vacuum-separated ZrO$_2$ (010) slab containing 6 cation planes and constructed from the non-centrosymmetric orthorhombic structure (space group Pca2_1), polar along c, each face carrying 1 H$_2$O per 27 Å² surface cell by r2SCAN+rVV10 (remark: not checked against measurements) -> formation energy relative to monoclinic P21/c bulk and gas-phase H$_2$O at 0 K 296.0 meV per cation, parent-crystal ΔE vs. bulk monoclinic (P21/c) 34.8 meV per cation